DFT results

Formula & Symmetry & System & Theory & Calculated direct band gap [eV] \\
\hline
As2 Be4 K1 P1 & #12 & - & hybrid DFT (HSE06) & 1.649 \\
Cu2 Se3 Te1 Zn1 Zr1 & #8 & - & DFT (r2SCAN) & 0.974 \\
Ba1 Mg2 O7 Si2 & #15 & uniaxial [100] strain of +2%, laterally clamped & GW (G0W0 from r2SCAN) & 7.254 \\
Al2 B1 In1 N4 & #8 & - & DFT-PBEsol & 2.012 \\
Cs1 I5 Zn2 & #5 & - & hybrid DFT (HSE06) & 4.188 \\
Al1 Cu1 F4 & #215 & under 4 GPa & mBJ & 1.807 \\
Cs2 Na1 O4 Sb1 & #82 & under 1 GPa & DFT-PBEsol & 2.771 \\
Ga4 Se1 Si2 Te1 & #82 & under 2 GPa & WC & 0.792 \\